Calculated properties

When a surface O atom (bonded to Si, and to Ta of the adsorbate; 0.1 Å above the adsorbate-free surface's top heavy atom) beside the adsorbed product of the step O-Ta(NMe2)4* + H2O → O-Ta(NMe2)3(OH)* + HNMe2 (earlier: Ta(NMe2)5 binds at O-H and loses NMe2 as HNMe2) on (101)-oriented α-cristobalite SiO2 with a single-silanol surface concentration of 4.9 × 10¹⁴ cm⁻² (adsorbed at an areal density of 0.61/nm²) is calculated with r²SCAN ΔSCF on r²SCAN+rVV10 geometries (remark: its lab check passed, but had no case like this; the product may have lower forms), the binding energy E_b of the oxygen 1s level with respect to the vacuum level of the surface without adsorbates (calibrated to one measured line) is 536.69 eV, the ΔBE(O 1s) vs. the substrate peak is -1.28 eV, the initial-state O 1s chemical shift referenced to the substrate signal is -0.54 eV and the final-state term of ΔE_B(O 1s) relative to the substrate peak is -0.74 eV.
We ran r2SCAN on a Ti vacancy in a stack of monoclinic HfO2(001) between Ti3AlC(001) electrodes (4.1 Å inside the electrode from interface 1, at a site bonded to 4 Al + 2 C, 7.5×10¹³ per cm²) (remark: one site in one model) and found that its min. C-Al dist. across vacancy is 3.47 Å.
When the second transition state in the aqueous cleavage of the Si-N bond of Si(OH)2-NH in the ring Si(OH)2NH(SiH2NH) (a cluster model of silicon nitride) by water (3 further explicit waters, in pure water, associative path; at this point: Si-N breaks and 3 H transfers) is calculated with B3LYP-D4/C-PCM, the length of the Si–N bond to the leaving group is 2.343 Å and the abs(ν_imag) is 146 1/cm.
We ran PBEsol ΔSCF on r²SCAN+rVV10 geometries on a Si atom (bonded to 3 H and N) of intact adsorbed SiH3(NiPr2) on clean Ru(0001) (adsorbed at an areal density of 0.99/nm²) (remark: its lab check passed, but had no case like this; at best metastable, as a reacted form is lower; the hole is probably overscreened in this small cell; a charge-transfer final state, so the main line may lie higher) and found that its Si 2p3/2 BE (vs. E_F, one-point calibration to experiment) is 100.88 eV.
We ran r2SCAN on tetragonal SrAg2Ge2 (strontium silver germanide) (I4/mmm) (remark: not checked against measurements) and found that its S_F, summed over both spins is 19.2 Å⁻², its average Fermi velocity is 9.11 ×10⁵ m/s and its DOS at E_F is 0.291 states/(eV atom).
We ran r2SCAN on tetragonal tungsten disilicide (WSi2) (I4/mmm) (structure type C11b, shear plane (110), shear direction [1-11], hydrostatic tension held at 2 GPa, other stresses relaxed, hydrostatic state taken as zero stress and strain) and found that its Cauchy shear stress at 1.4% shear strain is 2.82 GPa, its Cauchy shear stress at 3.5% shear strain is 6.98 GPa, its Cauchy shear stress at 7% shear strain is 13.5 GPa, its Cauchy shear stress at 10.5% shear strain is 19.3 GPa, its Cauchy shear stress at 14% shear strain is 23.8 GPa and its Cauchy shear stress at 17.5% shear strain is 27.2 GPa.
When tetragonal Sc-Au compound ScAu4 (I4/m) (structure optimized with r2SCAN) is calculated with r²SCAN with spin–orbit coupling, the (ρ₀λ)_a, constant mean free path is 17.6 ×10⁻¹⁶ Ω m², the ρ₀λ product along c (constant mean free path approximation) is 17.2 ×10⁻¹⁶ Ω m² and the ratio λ/⟨σ⟩ of mean free path to direction-averaged conductivity (constant λ) is 17.4 ×10⁻¹⁶ Ω m².
We ran B3LYP-D4/C-PCM with no outer waters on the [Cu(C3H6NO2)(H2O)4]⁺ cation in water (octahedral, doublet, ligand bound by 1 amine N and 1 carboxyl O; ligand, in any protonation state: β-alaninate) and found that its bond distance between the copper centre and the carboxyl O donor atom is 1.966 Å, its Cu–N coordination bond length for the ligand's amine group is 1.995 Å, its shortest Cu–OH2 bond length is 2.060 Å and its longest Cu–water bond distance is 2.413 Å.
We ran PBE0-D3(BJ) on gaseous MoCl5(NEt2) and found that its shortest Mo-Cl bond in the coordination sphere of the central atom is 2.303 Å, its longest Mo-Cl bond length, centre to ligand is 2.316 Å, its r(Mo-N) between the central atom and the ligand is 1.928 Å, its partial charge on the central Mo from IAO population analysis is 1.32 e and its q(Mo) of the central atom from Bader analysis is 2.33 e.
When O-vacancy defect near the interface of an amorphous HfO2 film on amorphous In3GaZn2O8 (a-In3GaZn2O8 side, 1.7 Å from interface 1, local coordination 1 Ga + 2 In + 1 Zn) is calculated with r2SCAN (remark: one site in one model; a metastable level in HSE06; the glass itself may hold the carrier; the same calculation in HSE06 missed its lab check), the thermodynamic transition level ε(+1/0) relative to the valence band maximum of amorphous In3GaZn2O8 is 0.59 eV.
We ran r²SCAN+rVV10//PBE0-D3(BJ) on the gas-phase reaction Ru(acac)3 → Ru(acac)2 + acac (acac: acetylacetonate) (remark: not checked against measurements) and found that its enthalpy of reaction at 298 K is 328.0 kJ mol⁻¹.
When a freestanding (0001)-oriented film of wurtzite AlN (P63mc, 6 cation layers thick) (without adsorbed species) is calculated with r²SCAN on r²SCAN+rVV10 geometries (remark: not checked against measurements; unsure, as the film's gap is nearly or fully closed in r2SCAN+rVV10; includes the effect of the field from its faces' net charge; it may have no barrier to the lower form; only metastable), the surface excess energy per unit area relative to the parent crystal, averaged over both sides is 3.831 J/m^2 and the excess energy over wurtzite bulk (P63mc) is 664.1 meV per cation.
We ran RPBE on r²SCAN geometries on slip by [010] on (101) in NiSi (Pnma) (between atomic planes 1.36 Å apart, axes b < a < c) (remark: not checked against measurements) and found that its γ_usf with in-plane atomic positions held fixed and relaxation along the plane normal is 1362 mJ/m².
We ran ωB97X-D3(BJ) on the homogeneous gas reaction of MoOF4 with CO yielding MoF4 and CO2 by transfer of an oxygen atom and found that its Hirshfeld partial charge on the Mo atom of the first product is 1.01 e, its interatomic distance R(C-O) of the newly created bond in the second product is 1.16 Å, its BO_Mayer(C–O) of the new bond in product 2 is 2.11 and its Hirshfeld atomic charge of C in the second reaction product is 0.35 e.
When the reaction MoCl5 → MoCl4* + Cl* at a full inhibitor layer of acetic acid (bound by AcOH + OH* → C2H3O2* + H2O; 5.7 per nm²), less one molecule per cell, on native cobalt oxide, modelled as wurtzite CoO(0001) with 5.7 bridging OH/nm² (1.40 nm² periodic slab, gas held at 10 Pa) is calculated with transition-state theory on rev-vdW-DF2//r²SCAN+rVV10 (remark: not checked against measurements; from a constrained structure, not a true saddle; in the adsorbed product the ligand only bridges to the surface; its electronic state is in doubt; other bonds change too; the rate leaves out the wait in a deeper state, so may be far too fast; the top may be a constrained point on the way into the layer; this method nearly closes the oxide's gap; with estimated vibrations), the log10 of the net rate per site in s⁻¹ at 250 °C, for this reaction in the absence of competing ones is 4.1, the log10 of the net rate per site in s⁻¹ at 400 °C, for this reaction in the absence of competing ones is 4.0 and the log10 of the net rate per site in s⁻¹ at 550 °C, for this reaction in the absence of competing ones is 3.0.
We ran LAK + Boltzmann transport with a constant mean free path on C15 CaPt2 (Fd-3m) (r2SCAN structure) (remark: not checked against measurements) and found that its transverse orbital magnetoresistance ratio averaged over three axes for field times mean free path of 100 T nm is 1.9 %, its transverse orbital magnetoresistance ratio averaged over three axes for field times mean free path of 1000 T nm is 50 %, its orbital contribution to the longitudinal magnetoresistance at Bλ = 100 T nm, averaged over x, y and z is 1.3 % and its orbital contribution to the longitudinal magnetoresistance at Bλ = 1000 T nm, averaged over x, y and z is 26 %.
When gaseous HfH2Cl2⁻ (doublet, anion of: dichlorodihydridohafnium) is calculated with ωB97X-D3(BJ), the vibrational zero-point energy is 0.337 eV, the lowest harmonic vibrational wavenumber is 47 1/cm and the highest harmonic frequency is 1580 1/cm.
We ran CCSD(T)//ωB97X-D3(BJ) on the gas-phase dissociative electron attachment e⁻ + SbH2(OEt) → SbH(OEt) + H⁻ (remark: not checked against measurements) and found that its minimum energy thermochemically required for the reaction at 0 K is 2.04 eV.
We ran r²SCAN-D4//ωB97X-D3(BJ) on dissociative electron attachment to gas-phase TaF4(NCO) forming NCO⁻ and TaF4 (remark: not checked against measurements) and found that its minimum energy thermochemically required for the reaction at 0 K is 1.26 eV.
When an O atom (bonded to 2 In and 1 Ga; 3.04 Å from the defect) at interstitial H (charge -1; as H on metal; nearest metals In at 1.9 Å, In at 2.1 Å, In at 3.0 Å, Zn at 3.3 Å and Ga at 3.6 Å) in amorphous mixed oxide of indium, gallium and zinc in the atomic proportions 4:2:3 is calculated with r2SCAN (remark: not checked against measurements; a learned potential made the glass; usually not the lowest form at this charge; without the cell's charged background, about 0.2 eV higher per unit of positive charge; with the core hole its sign may differ), the initial-state O 1s core-level shift (CLS) from the mean O binding energy in the defect-free film is 0.38 eV and the O 1s binding energy shift in the initial-state approximation, relative to the same atom without the defect is -0.03 eV.
We ran r²SCAN with spin–orbit coupling on monoclinic Nb-Rh compound NbRh (P2/m) (remark: not checked against measurements; the lattice has imaginary phonons at 295 K in one or more functionals) and found that its specific Sharvin conductance, (001) plane is 0.731 ×10¹⁵ S/m², its specific Sharvin conductance, (100) plane is 0.995 ×10¹⁵ S/m², its specific Sharvin conductance, (010) plane is 1.01 ×10¹⁵ S/m², its specific Sharvin conductance, (110) plane is 1.07 ×10¹⁵ S/m², its specific Sharvin conductance, (101) plane is 0.868 ×10¹⁵ S/m² and its specific Sharvin conductance, (011) plane is 0.994 ×10¹⁵ S/m².
When an O atom (bonded to 3 In and 1 Ga; 3.27 Å from the defect) at interstitial H (charge -1; as H on metal; nearest metals Ga at 1.6 Å, In at 2.5 Å, In at 2.7 Å, Ga at 3.2 Å and Ga at 3.3 Å) in amorphous mixed oxide of indium, gallium and zinc in the atomic proportions 3:2:1 is calculated with r2SCAN (remark: not checked against measurements; a learned potential made the glass; usually not the lowest form at this charge; includes a lasting rearrangement of the glass; without the cell's charged background, about 0.2 eV higher per unit of positive charge; with the core hole its sign may differ), the initial-state O 1s core-level shift (CLS) from the mean O binding energy in the defect-free film is 0.50 eV and the O 1s binding energy shift in the initial-state approximation, relative to the same atom without the defect is 0.19 eV.
We ran CCSD(T)//ωB97X-D3(BJ) on the gas-phase dissociative ionization e⁻ + SOF4 → SOF3 + F⁺ + 2 e⁻ (remark: not checked against measurements) and found that its minimum energy thermochemically required for the reaction at 0 K is 21.10 eV.
When the gas-phase ion-pair formation e⁻ + W(NtBu)(NMe2) → W(NtBu)⁺ + NMe2⁻ + e⁻ is calculated with ωB97M-V//ωB97X-D3(BJ) (remark: not checked against measurements; a ground state's spin is unsure), the minimum energy thermochemically required for the reaction at 0 K is 9.61 eV.
When the dissociation of Rh(hfac)(CO)2* into Rh(CO)2* and hfac* on Rh(111) (hfac: hexafluoroacetylacetonate) is calculated with harmonic transition-state theory on optB88-vdW//rev-vdW-DF2 (remark: the same calculation in rev-vdW-DF2 missed its lab check on barriers), the log10(k_1/s⁻¹), forward step, T = 200 °C is 3.6, the log10(k_1/s⁻¹), forward step, T = 300 °C is 5.2, the log10(k_1/s⁻¹), forward step, T = 400 °C is 6.4, the log10 of the backward rate constant in site⁻¹ s⁻¹ at 300 °C and unit coverages is 7.3 and the log10 of the reactive sticking coefficient at 300 °C is 0.0.
When a hafnium–oxygen divacancy (V_Hf–V_O) in o-hafnium oxide (Pca21) (charge -3, spin 1/2, on the O site with 3 Hf at a mean 2.10 Å, about C1 symmetry, nucleus: O with 4 Hf at 2.07 to 2.25 Å, 5.41 Å from the atom with the most spin) is calculated with DD-PBE0 on HSE06 geometries (remark: the electron may be partly the host's own), the a_iso(¹⁷O) is -15.8 MHz, the b(¹⁷O) in A∥ = a + 2b is -1.98 MHz, the ¹⁷O NQCC is -1.27 MHz and the Voronoi atomic spin population ρ is 0.014 electrons.
We ran PBE0-D3(BJ)//ωB97X-D3(BJ) on gaseous Zr(NEtMe)4 (name: tetrakis(ethylmethylamido)zirconium (TEMAZ)) (remark: not checked against measurements; more diffuse functions might bind the anion more; the ion is at best metastable) and found that its adiabatic EA is -0.30 eV and its VDE of the anion is 0.21 eV.
When the gas-phase reaction Si(CH3)3(NHSi(CH3)3) + Si(OH)(OSiH3)3 → Si(CH3)3(OSi(OSiH3)3) + Si(CH3)3(NH2) (second reactant: a molecular model of a lone silanol; surface modeled: silica) is calculated with PW6B95-D3(BJ)//ωB97X-D3(BJ) (remark: not checked against measurements), the enthalpy barrier at 298 K with respect to the free reactants on the singlet potential energy surface is 47.6 kJ mol⁻¹.
When dissociation of adsorbed AlClI into AlCl* and I* on Al-terminated Al3Ti(110) is calculated with r²SCAN+rVV10//rev-vdW-DF2 (remark: this method puts whole depositions too far uphill), the reaction energy with each species adsorbed separately is 0.24 eV.
When an F atom (bonded to Ti of the surface; one of 3 alike) of reacted ClF3 (split into Cl (on Ti) and 3 × F (on Ti)) on bare TiSi2 (001) substrate (C54 phase) (adsorbed at an areal density of 0.64/nm²) is calculated with r²SCAN ΔSCF on r²SCAN+rVV10 geometries (remark: its lab check passed, but had no case like this; the thin slab distorts; the surface is metastable, as it has a lower form; other products may be lower), the F 1s BE (vs. E_F, one-point calibration to experiment) is 683.69 eV.
When Sb in place of one Si atom in the top plane of the Co/Si-terminated CoSi(100) surface is calculated with r²SCAN+rVV10 on rescaled rev-vdW-DF2 geometries (remark: the same calculation in rev-vdW-DF2 missed its lab check on pure metals; the slab may have a lower magnetic state), the segregation energy E_seg with respect to the same type of site at a depth of 4.4 Å (negative if this site is favoured) is -2.99 eV.
We ran r²SCAN+rVV10 on a top Zr atom (originally bonded to already come out onto the surface, 6.4 Å from its site, and has 6 F) carrying 4 OCH3 (the surface has 4 F fewer) on fluorinated monoclinic ZrO2(-111) surface at a F coverage of 18.0 nm⁻² (reconstructed surface, 1.33 nm² cell) (remark: includes a rearrangement of the surface; the surface has many rebuilt forms, and lower ones may exist; the surface is metastable, as it has a lower form) and found that its Bader charge of the Zr atom is 2.68 e, its total Bader charge of the ligands is -2.42 e, its displacement of the Zr atom away from the surface is -0.61 Å, its bond length from the Zr atom to its nearest bonded surface atom is 2.39 Å and its number of remaining Zr–surface bonds is 1.